DFT results

zincblende CdTe, Cl_i migration, q=+1 by hybrid DFT (HSE06) (remark: this method missed its lab check) => migration energy barrier for 3D percolation 0.66 eV
fcc Pt, dilute solid solution of silver by DFT (r2SCAN) (remark: it replaces Pt) => heat of solution ΔH_sol from the pure element 0.07 eV, enthalpy of solution at saturation 0.23 eV, change in volume on solute incorporation 1.2 Å³ per solute atom, strongest solute–vacancy binding energy among neighboring sites -0.07 eV
MnCaO3 (space group Pnma, No. 62) by r²SCAN+U => E_hull 12 meV/atom, calculated density 4.61 g/cc
Ba2Al (space group C2/m) by r²SCAN+rVV10 => average volume per atom 47.0 Å³ per atom
auricupride (AuCu3), dilute solid solution of manganese by DFT (r2SCAN) (remark: it replaces Cu) => enthalpy of solution at saturation 0.40 eV, change in volume on solute incorporation 3.7 Å³ per solute atom, impurity moment μ_imp 4.1 μ_B
Heusler MnCo2Si (space group Fm-3m, No. 225), dilute solid solution of zinc by DFT (r2SCAN) (remark: it replaces Mn) => enthalpy of solution at saturation 0.41 eV, change in volume on solute incorporation -0.7 Å³ per solute atom
CoSnO3 (space group R3c), (11-20) surface, ending in O over O and O, from the bulk band edges by hybrid DFT (HSE06) => ionisation energy 7.56 eV
CuIn0.25Al0.75Se2 (space group I-42d, No. 122), random mixed crystal by DFT (r2SCAN) => heat of formation -0.70 eV per atom
α-Al2O3 (space group R-3c), (10-11) surface, ending in O over Al, O and Al by DFT (r2SCAN) => calculated surface gap 4.67 eV
ordered CdSn0.5Si0.5As2 (space group I-4, No. 82), (110) facet, top layer CdSiAs2, then As, from the bulk band edges by r²SCAN+rVV10 => EA 4.68 eV
ordered Hf0.5Zr0.5O2 (space group Pc, No. 7), pair made of Al on the Zr site and Al on the Zr site (AlZr–AlZr), compositionally ordered alloy by hybrid DFT (HSE06) (remark: shallow levels aren't counted) => q_min (most negative stable charge) -2 e
Al2CuAgTe4 (space group I-42m, No. 121), Sr on the Ag site (SrAg), growth conditions giving the lowest defect formation energy by r²SCAN+rVV10 with HSE06 band edges => formation energy for EF in the middle of the band gap 2.30 eV
Al2ZnO4 spinel (space group Fd-3m, No. 227), H interstitial (H_i) by r²SCAN with HSE06 band edges => ε(+/−) − Ev 4.50 eV, Ec − ε(+/−) 1.49 eV
GaSr2SbO6 (space group I4/m, No. 87), Sb vacancy (VSb) by r²SCAN with HSE06 band edges => number of unpaired electrons in the -4 charge state 1, number of unpaired electrons in the -5 charge state 0.00
Ge5Te4S (space group Imm2), (010) surface, ending in GeTe over Te by r²SCAN+rVV10 => outward shift δz of outer Te atoms with respect to mid-slab 0.08 Å, outward shift δz of outer Ge atoms with respect to mid-slab -0.12 Å
As2O5 (space group P212121), C on O's site, site 4a at 0.21 0.22 0.25 by r²SCAN with HSE06 band edges (remark: further charges may be stable) => free-to-bound emission linewidth at 300 K (hole capture in charge state -2) 0.58 eV